Simulation summary

[PBEsol] barium strontium tin oxide BaSrSn2O4 in Pmm2, #25 (remark: doubtful): electron effective mass m* = 0.84 m0
[r²SCAN+SOC] Y2PdGa in P21/m, Zn substituting for Pd, 1 in 8: DOS near E_F (about ±0.4 eV) = 0.674 states/eV per atom
[rev-vdW-DF2] ZnAl in P4/mmm, (110) surface, 7.9 Å film (remark: doubtful): DOS near E_F (about ±0.2 eV) = 0.325 states/eV per atom
[HSE06] tetragonal YLF (001), 13.3 Å film: γ_surf = 0.68 J m⁻²
[PBEsol+DMFT] intermetallic Sc4RuZnGa2 in R-3m, #166: largest lasting magnetic moment of any d shell in the paramagnetic regime = 0.042 μB, instantaneous d-shell moment (maximum over sites) = 1.474 μB, quasiparticle mass enhancement = 1.021
[HSE06] ordered Mg0.75Zn0.25Pt in C2/m, #12, In_Zn, 1 in 4: energy of substitution = 0.09 eV
[HISS] Hg2Ge2P3As in C2, #5: calculated largest energy gap near the Fermi level = 1.033 eV, calculated E_gap (HOMO-LUMO) = 1.033 eV
[LDA] intermetallic ScZnSn in Pnma, #62, V_Zn^{×}, 24-atom cell: DOS near E_F (about ±0.4 eV) = 0.545 states/eV per atom
[HSE06] hafnium titanium nitride Hf5TiN6 in R32, #155: DOS near E_F (about ±0.4 eV) = 0.216 states/eV per atom
[r²SCAN+D3(BJ)] NbPtS2Se2 in Pm, #6, two-dimensional crystal, 1 layer (remark: doubtful): workfunction = 5.15 eV
[HSE06] intermetallic RhNi5In3Sn3 in Pmm2, #25, Ga_Sn (next to 3 In, 4 Ni and 2 Rh), 1 in 6: energy of substitution = -0.12 eV
[PBEsol] BaSrTe2 in P4/mmm, (110) surface, 13.6 Å film: E_vac − E_VBM = 4.35 eV